Calculated properties

V2Te (space group P4/nmm), Se substituting for Te, 1 in 8 by HSE06+D3(BJ) → substitutional energy -0.8 eV
hexagonal MnCoGe, Bi dopant on a Mn site (BiMn), 1 out of 12 by r²SCAN+rVV10 → substitutional energy 4.0 eV
hexagonal SrPdP (space group #194), As dopant on a P site (AsP), 1 out of 8 by HSE06 hybrid DFT → substitutional energy 0.0 eV
tetragonal LuBi2O4At (space group #123), Pb dopant on a Bi site (PbBi), 1 out of 8 by GGA-PBEsol → substitutional energy 0.8 eV
tetragonal WPt6Cu (space group #123), Ag dopant on a Cu site (AgCu), 1 out of 4 by r2SCAN meta-GGA → substitutional energy 0.5 eV
monoclinic H2MnP2O7 (space group #15), Si dopant on a P site (SiP), 1 out of 8 by HSE06 hybrid DFT (remark: doubtful: it includes the strain energy of another functional's geometry) → substitutional energy -0.2 eV
cubic BaSrPt (space group #216), Au dopant on a Pt site (AuPt), 1 out of 8 by r2SCAN meta-GGA (remark: doubtful) → substitutional energy 0.5 eV
hexagonal LaCuO2 (space group #194), Lu dopant on a La site (LuLa), 1 out of 8 by SCAN+rVV10 (remark: doubtful: the cell isn't fully relaxed) → substitutional energy 0.2 eV